We ran LAK on r²SCAN geometries on an O vacancy holding one H (charge 0; as H on metal; the missing O was bonded to 2 In and 1 Zn; nearest metals In at 1.8 Å, In at 1.9 Å, Zn at 2.2 Å, Zn at 2.5 Å and In at 3.5 Å) in low-density non-crystalline InGaZnO$_4$ (mass density 5.24 g/cm³) (remark: not checked against measurements; a learned potential made the glass; this form is never the stable one in HSE06) and found that its standard deviation of the full EPR spectrum due to In, Ga and H hyperfine splittings is 285.2 mT, its standard deviation σ of the entire In, Ga and H hyperfine pattern in ESR after removing the nucleus with the largest contribution is 56.8 mT and its normalized participation ratio of the spin density (~170-atom cell) is 0.053.